First-principles data

## near-interfacial V_O in an amorphous Al2O3/InGa3Zn2O8 bilayer, both layers amorphous, 0.3 Å into the amorphous InGa3Zn2O8 from interface 1, total charge +1, reaction: H in the O vacancy → the vacancy + H on a nearby anion
r2SCAN + harmonic transition-state theory results
remark: one path at one site in one model; only H's modes are counted; no tunnelling; not checked against measurements
hydrogen/deuterium rate ratio of the forward reaction at 125 °C: 2.1
hydrogen/deuterium rate ratio of the forward reaction at 400 °C: 1.7
reverse H/D kinetic isotope effect at 125 °C: 4.9
reverse H/D kinetic isotope effect at 400 °C: 2.6

## Si dangling bond with two Si and one O back bonds near the Si(001)/HfO2 interface, 0.6 Å into the Si from interface 2, the lower (001) face of Si against HfO2, total charge +1, reaction: Si-H + H in a bond of the channel → bare Si + H2
r2SCAN + harmonic transition-state theory results
remark: one path at one site in one model; only H's modes are counted; no tunnelling; the same calculation in HSE06 missed its lab check
hydrogen/deuterium rate ratio of the forward reaction at 125 °C: 2.3
hydrogen/deuterium rate ratio of the forward reaction at 400 °C: 1.8
reverse H/D kinetic isotope effect at 125 °C: 2.3
reverse H/D kinetic isotope effect at 400 °C: 2.0

## near-interface Si dangling bond with two Si and one O back-bonds at SiO2 on Si-strained Si0.75Ge0.25(001), 0.7 Å into the Si0.75Ge0.25 from interface 2, total charge 0, reaction: Si• + HF → Si-F + H
r2SCAN + harmonic transition-state theory results
remark: one path at one site in one model; the released atom ends up bonded, not free; only H's modes are counted, with one too many at the saddle; no tunnelling; not checked against measurements
hydrogen/deuterium rate ratio of the forward reaction at 125 °C: 3.2
hydrogen/deuterium rate ratio of the forward reaction at 400 °C: 1.8
reverse H/D kinetic isotope effect at 125 °C: 1.4
reverse H/D kinetic isotope effect at 400 °C: 1.2

## near-interface Ge dangling-bond defect (three Ge–Ge back bonds) in the nitrided GeO2/Ge(001) stack, 0.9 Å into the Ge from interface 1, total charge 0, reaction: Ge• + H2 → Ge-H + H
r2SCAN + harmonic transition-state theory results
remark: one path at one site in one model; the released atom ends up bonded, not free; an end point may not be fully relaxed; only H's modes are counted; no tunnelling; not checked against measurements
hydrogen/deuterium rate ratio of the forward reaction at 125 °C: 4.3
hydrogen/deuterium rate ratio of the forward reaction at 400 °C: 2.8

## near-interfacial V_O in an amorphous ZrO2/SiO2 bilayer, both layers amorphous, 0.3 Å into the amorphous ZrO2 from interface 1, total charge +2, reaction: H in the O vacancy + H on a nearby anion → the vacancy + H2
r2SCAN + harmonic transition-state theory results
remark: one path at one site in one model; the reactants have a lower arrangement; only H's modes are counted; no tunnelling; not checked against measurements
hydrogen/deuterium rate ratio of the forward reaction at 125 °C: 4.0
hydrogen/deuterium rate ratio of the forward reaction at 400 °C: 2.5

## Si dangling bond back-bonded to three C atoms near the interface of SiO2 on the polar (0001) and (000-1) faces of 4H-SiC, 0.8 Å into the 4H-SiC from interface 1, the Si face, (0001), of 4H-SiC against SiO2, total charge 0, reaction: Si-H + HCl → Si-Cl + H2
r2SCAN + harmonic transition-state theory results
remark: one path at one site in one model; only H's modes are counted; no tunnelling; not checked against measurements
hydrogen/deuterium rate ratio of the forward reaction at 125 °C: 1.4
hydrogen/deuterium rate ratio of the forward reaction at 400 °C: 1.2
reverse H/D kinetic isotope effect at 125 °C: 1.1
reverse H/D kinetic isotope effect at 400 °C: 1.3

## regular Si-Si bond near the SiO2/Si(001) interface, 0.2 Å into the amorphous SiO2 from interface 2, total charge 0, reaction: Si-Si + HF → Si-F + H-Si
r2SCAN + harmonic transition-state theory results
remark: one path at one site in one model; only H's modes are counted; no tunnelling; not checked against measurements
hydrogen/deuterium rate ratio of the forward reaction at 125 °C: 3.6
hydrogen/deuterium rate ratio of the forward reaction at 400 °C: 2.3
reverse H/D kinetic isotope effect at 125 °C: 2.3
reverse H/D kinetic isotope effect at 400 °C: 1.8

## near-interfacial V_O in an amorphous Al2O3/In3GaZn2O8 bilayer, both layers amorphous, 0.4 Å into the amorphous Al2O3 from interface 2, total charge +2, reaction: H in the O vacancy + H on a nearby anion → the vacancy + H2
r2SCAN + harmonic transition-state theory results
remark: one path at one site in one model; only H's modes are counted; no tunnelling; not checked against measurements
hydrogen/deuterium rate ratio of the forward reaction at 125 °C: 3.7
hydrogen/deuterium rate ratio of the forward reaction at 400 °C: 2.3
reverse H/D kinetic isotope effect at 125 °C: 2.1
reverse H/D kinetic isotope effect at 400 °C: 1.9

## near-interfacial V_O in an amorphous Al2O3/InGaZnO4 bilayer, both layers amorphous, 2.5 Å into the amorphous InGaZnO4 from interface 2, total charge +1, reaction: H in the O vacancy → the vacancy + H on a nearby anion
r2SCAN + harmonic transition-state theory results
remark: one path at one site in one model; an end point may not be fully relaxed; may include a change elsewhere in the stack; more than one step, with one saddle converged; only H's modes are counted, with one too many at the saddle; no tunnelling; not checked against measurements
hydrogen/deuterium rate ratio of the forward reaction at 125 °C: 1.1
hydrogen/deuterium rate ratio of the forward reaction at 400 °C: 1.1

## near-interfacial V_O in an amorphous Al2O3/InGaZn4O7 bilayer, both layers amorphous, 2.2 Å into the amorphous InGaZn4O7 from interface 1, total charge +2, reaction: H in the O vacancy + H on a nearby anion → the vacancy + H2
r2SCAN + harmonic transition-state theory results
remark: one path at one site in one model; the reactants have a lower arrangement; only H's modes are counted; no tunnelling; not checked against measurements
hydrogen/deuterium rate ratio of the forward reaction at 125 °C: 2.8
hydrogen/deuterium rate ratio of the forward reaction at 400 °C: 2.0

## a regular O atom near the interface of amorphous SiO2 on amorphous InGaZnO4, 1.5 Å into the amorphous SiO2 from interface 2, total charge +1, reaction: among the atoms of O-H, a step that breaks Ga-O, Zn-O, Zn-O and O-H and forms Ga-O and O-H
r2SCAN + harmonic transition-state theory results
remark: one path at one site in one model; a more direct path may be much lower; an end point may not be fully relaxed; more than one step, with one saddle converged; only H's modes are counted, with one too many at the saddle; no tunnelling; not checked against measurements
hydrogen/deuterium rate ratio of the forward reaction at 125 °C: 0.9
hydrogen/deuterium rate ratio of the forward reaction at 400 °C: 0.9
reverse H/D kinetic isotope effect at 125 °C: 0.9
reverse H/D kinetic isotope effect at 400 °C: 0.9

## regular Al-O bond near the interface of Al2O3 on Al0.25Ga0.75N(0001), 1.6 Å into the amorphous Al2O3 from interface 1, the Ga face, (0001), of Al0.25Ga0.75N against Al2O3, total charge 0, reaction: among the atoms of Al-O + H2O, a step that breaks Ga-O, O-Al, O-Al, Al-O and O-H and forms Ga-O, Al-O, O-H, O-Al, Al-O, Al-O and Al-O
r2SCAN + harmonic transition-state theory results
remark: one path at one site in one model; a more direct path may be much lower; more than one step, with one saddle converged; only H's modes are counted, with one too many at the saddle; no tunnelling; not checked against measurements
hydrogen/deuterium rate ratio of the forward reaction at 125 °C: 1.8
hydrogen/deuterium rate ratio of the forward reaction at 400 °C: 1.4
reverse H/D kinetic isotope effect at 125 °C: 1.4
reverse H/D kinetic isotope effect at 400 °C: 1.2

## vacant oxygen site near the boundary between the Al2O3 overlayer and gallium-terminated GaAs(001), 0.1 Å into the amorphous Al2O3 from interface 1, the upper cation-terminated (001) face of GaAs against Al2O3, total charge 0, reaction: the O vacancy + H2 → 2 H on its cations
r2SCAN + harmonic transition-state theory results
remark: one path at one site in one model; only H's modes are counted; no tunnelling; not checked against measurements
hydrogen/deuterium rate ratio of the forward reaction at 125 °C: 2.0
hydrogen/deuterium rate ratio of the forward reaction at 400 °C: 1.8
reverse H/D kinetic isotope effect at 125 °C: 1.1
reverse H/D kinetic isotope effect at 400 °C: 1.2

## Ga dangling bond back-bonded to three N atoms near the interface of SiO2 on the polar faces of GaN, 0.7 Å into the GaN from interface 1, the Ga face, (0001), of GaN against SiO2, total charge 0, reaction: Ga-H + HF → Ga-F + H2
r2SCAN + harmonic transition-state theory results
remark: one path at one site in one model; the H2 is bound to the site; an end point may not be fully relaxed; more than one step, with one saddle converged; only H's modes are counted, with one too many at the saddle; no tunnelling; not checked against measurements
hydrogen/deuterium rate ratio of the forward reaction at 125 °C: 1.1
hydrogen/deuterium rate ratio of the forward reaction at 400 °C: 1.0

## an O vacancy near the interface of SiO2 on Si0.5Ge0.5(001) strained to Si, 0.9 Å into the Si0.5Ge0.5 from interface 1, total charge 0, reaction: Si-Si + H2 → Si-H + H-Si
r2SCAN + harmonic transition-state theory results
remark: one path at one site in one model; the reactants have a lower arrangement; only H's modes are counted; no tunnelling; not checked against measurements
hydrogen/deuterium rate ratio of the forward reaction at 125 °C: 2.2
hydrogen/deuterium rate ratio of the forward reaction at 400 °C: 2.1

## Si2=N• dangling bond near the Si4O5N2/Si(001) interface, 4.6 Å into the amorphous Si4O5N2 from interface 2, total charge 0, reaction: N-H + H′2 → N-H′ + HH′
r2SCAN + harmonic transition-state theory results
remark: one path at one site in one model; the reactants have a lower arrangement; only H's modes are counted; no tunnelling; not checked against measurements
hydrogen/deuterium rate ratio of the forward reaction at 125 °C: 3.6
hydrogen/deuterium rate ratio of the forward reaction at 400 °C: 2.7

## N vacancy in the near-interface region of Si3N4 on polar-face Al0.25Ga0.75N, 1.2 Å into the amorphous Si3N4 from interface 1, the metal face, (0001), of Al0.25Ga0.75N against Si3N4, total charge +1, reaction: the N vacancy + H2 → 2 H on its cations
r2SCAN + harmonic transition-state theory results
remark: one path at one site in one model; only H's modes are counted; no tunnelling; not checked against measurements
hydrogen/deuterium rate ratio of the forward reaction at 125 °C: 2.2
hydrogen/deuterium rate ratio of the forward reaction at 400 °C: 2.0
reverse H/D kinetic isotope effect at 125 °C: 2.2
reverse H/D kinetic isotope effect at 400 °C: 1.7

## near-interfacial V_O in an amorphous HfO2/InGa3Zn2O8 bilayer, both layers amorphous, 1.7 Å into the amorphous InGa3Zn2O8 from interface 2, total charge +2, reaction: H in the O vacancy + H on a nearby anion → the vacancy + H2
r2SCAN + harmonic transition-state theory results
remark: one path at one site in one model; only H's modes are counted; no tunnelling; not checked against measurements
hydrogen/deuterium rate ratio of the forward reaction at 125 °C: 3.6
hydrogen/deuterium rate ratio of the forward reaction at 400 °C: 2.3
reverse H/D kinetic isotope effect at 125 °C: 2.6
reverse H/D kinetic isotope effect at 400 °C: 2.2

## O vacancy near the monoclinic-HfO2(001)/amorphous-SiO2 interface, 2.2 Å into the amorphous SiO2 from interface 1, total charge 0, reaction: Si-Si + H2O → Si-OH + H-Si
r2SCAN + harmonic transition-state theory results
remark: one path at one site in one model; a route with other bond changes is lower; an end point may not be fully relaxed; may include a change elsewhere in the stack; only H's modes are counted; no tunnelling; not checked against measurements
hydrogen/deuterium rate ratio of the forward reaction at 125 °C: 4.1
hydrogen/deuterium rate ratio of the forward reaction at 400 °C: 2.5
reverse H/D kinetic isotope effect at 125 °C: 2.1
reverse H/D kinetic isotope effect at 400 °C: 1.7

## an As dangling bond (backed by one Al, one Ga and one In) near the interface of Al2O3 on As-terminated In0.5Ga0.5As(001), 1.1 Å into the In0.5Ga0.5As from interface 1, the upper As-terminated (001) face of In0.5Ga0.5As against Al2O3, total charge +1, reaction: As-H + H in a bond of the channel → bare As + H2
r2SCAN + harmonic transition-state theory results
remark: one path at one site in one model; the bonds that change differ from those named; only H's modes are counted; no tunnelling; not checked against measurements
hydrogen/deuterium rate ratio of the forward reaction at 125 °C: 2.4
hydrogen/deuterium rate ratio of the forward reaction at 400 °C: 1.8
reverse H/D kinetic isotope effect at 125 °C: 2.9
reverse H/D kinetic isotope effect at 400 °C: 2.3

## a Si dangling bond (backed by two Ge and one Si) near the interface of HfO2/SiO2 on Si0.75Ge0.25(001) strained to Si, 0.6 Å into the Si0.75Ge0.25 from interface 4, the lower (001) face of Si0.75Ge0.25 against SiO2, total charge 0, reaction: Si-H + HF → Si-F + H2
r2SCAN + harmonic transition-state theory results
remark: one path at one site in one model; only H's modes are counted; no tunnelling; not checked against measurements
hydrogen/deuterium rate ratio of the forward reaction at 125 °C: 2.8
hydrogen/deuterium rate ratio of the forward reaction at 400 °C: 2.0

## a regular O atom near the interface of amorphous HfO2 on amorphous In2O3, 5.5 Å into the amorphous HfO2 from interface 2, total charge +1, reaction: O-H → H on another O, sought towards the channel's middle
r2SCAN + harmonic transition-state theory results
remark: one path at one site in one model; the reactants have a lower arrangement; only H's modes are counted; no tunnelling; not checked against measurements
hydrogen/deuterium rate ratio of the forward reaction at 125 °C: 3.6
hydrogen/deuterium rate ratio of the forward reaction at 400 °C: 2.3

## Si dangling bond (backed by two O and one Ge) near the interface of SiO2 on Ge(001), 1.1 Å into the amorphous SiO2 from interface 2, total charge +1, reaction: Si-H + H on an anion → bare Si + H2
r2SCAN + harmonic transition-state theory results
remark: one path at one site in one model; the bonds that change differ from those named; the reactants have a lower arrangement; only H's modes are counted, with one too many at the saddle; no tunnelling; the same calculation in HSE06 missed its lab check
hydrogen/deuterium rate ratio of the forward reaction at 125 °C: 3.6
hydrogen/deuterium rate ratio of the forward reaction at 400 °C: 1.9